GGA-PBE gives the (11-20) surface of TaPbSe2 in P-6m2 (8.5 Å film) (remark: doubtful: it includes the strain energy of another functional's geometry) a γ$_{surf}$ of 0.87 J m-2.
PET-OMAD-S (machine-learned potential) gives ScVB2 in Pmn21 an enthalpy of formation of -0.64 eV/atom.
HSE06@PBE predicts that the (11-20) surface of Mg3SSe2 in P3m1 (4.2 Å film) has a theoretical smallest direct gap of 4.151 eV.
SevenNet-l3i5 (machine-learned potential) predicts that a neutral missing Co atom (v$_{\mathrm{Co}}$) in CoNiSi$_{4}$ in R$\bar{3}$m (24-atom cell, from the pure elements) has an E$_{form}$ of 2.10 eV.
GGA-PBEsol predicts that a neutral missing Li atom (v$_{\mathrm{Li}}$) in Li$_{4}$SrSe$_{2}$I$_{2}$ in P4/mmm (36-atom cell) has an average outward displacement of the defect's nearest neighbors of 0.751 Å and a greatest distance moved by any host atom of 0.904 Å.
DFT-LDA predicts that a (001) film of NiSi (about 11 Å thick, with Ge for the outermost Si) has a density of states within about 0.2 eV of the Fermi energy of 0.407 states/eV per atom.
GGA-PBEsol predicts that a neutral Ti vacancy in Hf2Ti2C3N in R-3m (32-atom cell) has an average outward displacement of the defect's nearest neighbors of 0.065 Å and a greatest distance moved by any host atom of 0.070 Å.
HSE06@PBE gives the (11-20) surface of Ga2AlP3 in P3m1 (7.7 Å film) an electron affinity χ of 4.01 eV.